Computed values

* chalcopyrite MgSiAs2, Au-on-Si substitution (AuSi), 6.25% Au substitution: r²SCAN+D3(BJ)-ATM (remark: doubtful: the moment doesn't fit the electron count, so bands are partly filled on this k-mesh) net spin moment of the cell 0.500 μB, largest spin moment on one atom 0.056 μB
* Ga6AuRu5 [#71]: r²SCAN+SOC density of states within about 0.4 eV of the Fermi level 0.418 states/eV per atom
* Y2IrNi [Fm-3m], (110) surface, 7.1 Å film: DFT (r2SCAN) mean distance to the nearest neighbour 2.851 Å, distance between the film's outermost nuclei 4.863 Å, shortest distance between two atoms 2.746 Å
* Ti2HfN3 [#129], neutral vacancy on the N sublattice (VN) (next to 1 Hf and 5 Ti), cell size N_atoms = 48: DFT (PBEsol) density of states within about 0.4 eV of the Fermi level 0.398 states/eV per atom
* W5Mo7 [P2/m], neutral W vacancy (site 3 of 4), 24-atom cell: DFT (r2SCAN) mean outward shift of the defect site's first shell of neighbours -0.017 Å, largest shift of a host atom 0.029 Å
* MgTe [#166], two-dimensional crystal, layer count 3: rVV10 cleavage energy 0.27 J/m²
* Nb2O5 [#11]: HSE06+D3 mean distance from Nb to its nearest neighbour 1.735 Å
* Al2SiTe [#122], (110) facet, film thickness 10.5 Å: DFT (PBEsol) ionization potential 4.93 eV
* NbO-type WN, neutral vacancy on the W sublattice (VW), N-rich case, periodic cell with 48 atoms: hybrid DFT (HSE06) (remark: doubtful: it includes the strain energy of another functional's geometry) formation energy 4.13 eV
* TlMoOI4 [#5], two-dimensional crystal, layer count 2: r²SCAN+rVV10 (remark: not the ground state) mean distance to the nearest neighbour 2.557 Å, height between the outermost atoms 10.75 Å, mean spacing of the layers 6.847 Å
* HfMgN2 [#166], (10-10) facet, film thickness 5.5 Å: HSE03 (remark: doubtful: the gap is so narrow that the bands may be crossed or inverted) theoretical smallest direct gap 0.498 eV
* Zn2Au3Ti [#123], (110) facet, film thickness 10.8 Å: DFT (r2SCAN) mean distance to the nearest neighbour 2.703 Å, distance between the film's outermost nuclei 8.845 Å, shortest distance between two atoms 2.662 Å
* Ta2Co [I4/mcm], (100) surface, 12.1 Å film: DFT (r2SCAN) surface energy 3.17 J/m²
* CdSr2O3 [#71], neutral F interstitial (F_{i}), cell size N_atoms = 30: hybrid DFT (HSE06) largest shift of a host atom 0.607 Å
* CaAuSb [P63mc], (11-20) surface, 7.0 Å film: DFT (PBEsol) electron affinity 3.84 eV
* Cd3Pb3S5Se [#1], neutral vacancy on the Cd sublattice (VCd) (site 2 of 3), relative to the pure elements, supercell of 24 atoms: PET-MAD-S 1.6 (machine-learned potential) formation energy 2.27 eV
* AgCaGe2 [#62], Hf-on-Ca substitution (HfCa), sublattice concentration 1/8: r²SCAN+SOC (remark: doubtful: it includes the strain energy of another functional's geometry) substitution energy 1.90 eV
* TaNb2W3Al2 [C2]: rev-vdW-DF2 (remark: doubtful: it includes the strain energy of another functional's geometry) formation energy -0.08 eV per atom
* Ni5Sc [#191]: DFT (PBEsol) density of states within about 0.4 eV of the Fermi level 1.162 states/eV per atom, spin polarisation near the Fermi level -21.13 %, largest spin moment on one atom 0.310 μB
* Sb3AsTe3 [#12]: r²SCAN+D3(BJ) density of states within about 0.4 eV of the Fermi level 0.156 states/eV per atom
* Zn5Pd6Fe [#12]: HISS density of states within about 0.4 eV of the Fermi level 0.185 states/eV per atom, spin polarisation near the Fermi level -1.49 %, largest spin moment on one atom 3.635 μB
* In6Pt4Ba [#121], (001) facet, film thickness 10.0 Å: DFT (r2SCAN) work function 4.10 eV
* PtCoSi2 [#4], (001) facet, film thickness 9.4 Å: DFT (r2SCAN) work function 5.13 eV
* ordered GaTe0.25Se0.75 [#31], Bi-on-Te substitution (BiTe), sublattice concentration 1/4: optPBE-vdW theoretical gap between filled and empty levels 0.000 eV
* In3AuTi4 [#123], (110) facet, film thickness 8.3 Å: PET-OMAD-S (machine-learned potential) surface energy 1.39 J/m²
* IrBaGe3 [#107], As-on-Ge substitution (AsGe) (4-fold site), sublattice concentration 1/15: r²SCAN+rVV10 density of states within about 0.4 eV of the Fermi level 0.345 states/eV per atom
* Ga2In5P6As [#160]: DFT-LDA theoretical gap between filled and empty levels 0.031 eV
* MoNb11 [#65], (010) facet, film thickness 13.8 Å: HSE03 density of states within about 0.2 eV of the Fermi level 1.149 states/eV per atom
* RbTe [#189], P-on-Te substitution (PTe) (site 2 of 2), sublattice concentration 1/18: r²SCAN+rVV10 (remark: doubtful: the moment doesn't fit the electron count, so bands are partly filled on this k-mesh) net spin moment of the cell 2 μB, largest spin moment on one atom 0.704 μB
* PtCo2Fe [#99], (110) facet, film thickness 7.4 Å: optB86b-vdW net magnetic moment 1.64 μB per atom
* ordered GaAs0.75Sb0.25 [#6]: hybrid DFT (HSE06) volume 24.3 Å³ per atom
* MoWGeSi3 [#63]: MACE-MPA-0 (machine-learned potential) (remark: without LO-TO splitting) highest zone-center phonon frequency 380 cm⁻¹